Simulation summary

RuRh2Co (space group P4/mmm), (110) surface, 3.7 Å film by DFT (PBEsol) -> magnetic moment per atom 0.7 Bohr magnetons per atom
Cu3 Fe1 Zr4 (space group P4/mmm, no. 123) by DFT (PBEsol) -> magnetic moment per atom 0.1 Bohr magnetons per atom
Fe1 Ni5(110) surface (space group P4/mmm, no. 123), film thickness 3.5 Å by SOGGA -> magnetic moment per atom 1.1 Bohr magnetons per atom
Co1 Cu1 Ni1(110) surface (space group P4mm, no. 99), film thickness 3.5 Å by r2SCAN meta-GGA -> magnetic moment per atom 0.9 Bohr magnetons per atom